{"compound": "gaseous Zr(OtBu)", "system": "name: (tert-butoxo)zirconium", "method": "ωB97M-V//ωB97X-D3(BJ)", "Zr 4d share of the extra electron's orbital in the relaxed anion [%]": 96, "root-mean-square radius of the extra electron's orbital in the relaxed anion [Å]": 1.5}
{"compound": "Si–Ge bond cleavage in Si(GeH3)2(OH)-GeH3 (a cluster model of SiGe) by F⁻ in aqueous solution", "system": "3 additional explicit water molecules, 1 M etchant, associative mechanism", "method": "ωB97M-V/C-PCM//B3LYP-D4", "remark": "this method missed its lab check", "Gibbs energy of the reactant complex relative to the separated reactants (25 °C) [kJ/mol]": 22.4, "Gibbs energy of the first transition state relative to the separated reactants (Si-F forms, 25 °C) [kJ/mol]": 35.1, "Gibbs energy of the first intermediate relative to the separated reactants (adduct, 25 °C) [kJ/mol]": 19.8, "Gibbs energy of the second intermediate relative to the separated reactants (with the bond broken and a new group on the center, 25 °C) [kJ/mol]": 27.7, "Gibbs energy of the third transition state relative to the separated reactants (H transfer, 25 °C) [kJ/mol]": 32.1, "Gibbs energy of the product complex relative to the separated reactants (25 °C) [kJ/mol]": -43.5}
{"compound": "amorphous Al2O3 surface with an OH density of 7.2 nm⁻²", "system": "reaction O-H* + MoO2Cl2 → O-MoO2Cl* + HCl at a full inhibitor layer of ethanethiol (bound by EtSH + OH* → C2H5S* + H2O; 4.5 per nm²), less one molecule per cell,, 1.11 nm² surface unit cell, gas-phase pressure of 10 Pa", "method": "transition-state theory on ωB97M-V//r2SCAN+rVV10", "remark": "not checked against measurements; one patch of a glass that a learned potential made; the slab has a lower form; with estimated vibrations", "Arrhenius activation energy of the reaction from the adsorbed state (400 °C) [eV]": 0.72, "log10 of the rate constant of the reaction from the adsorbed state in s⁻¹ (400 °C)": 7.9, "log10 of the reverse rate constant in s⁻¹ (400 °C)": 10.2, "log10 of the reaction probability per collision (400 °C)": -1.7}
{"compound": "gas-phase dissociative attachment (e + AlH2(SH) → SH + AlH2⁻)", "method": "PBE0-D3(BJ)//ωB97X-D3(BJ)", "remark": "not checked against measurements", "thermochemical threshold energy at 0 K [eV]": 3.01}